Q: What does rev-vdW-DF2 give for the band of the O-H stretch of weakly hydrogen-bonded OH bonded to Si (one mode per cell) at the reacting site before the step O-H* + O-MoCl4* → (O)2MoCl3* + HCl (earlier: MoCl5 binds at O-H and loses Cl as HCl) on amorphous SiO2 with 4.1 OH per nm² (1.5 nm² cell) (remark: not checked against measurements; one small patch, and a learned potential made the glass)?
A: The infrared intensity (per cell, field normal to the surface) is 74 km/mol.

Task: estimate the GGA-PBEsol result for the band of the antisymmetric N-H stretch of NH2 bonded to Si (the lower in wavenumber of 2 such; one mode per cell) at the reacting site before the step N-H* + HfCl4 → N-HfCl3* + HCl on a-Si3N4 with 4.3 NH2 sites/nm² and 4.3 NH sites/nm² (1.2 nm² cell) (remark: not checked against measurements; one small patch, and a learned potential made the glass).
Answer: infrared intensity (per cell, field normal to the surface) 0.9 km/mol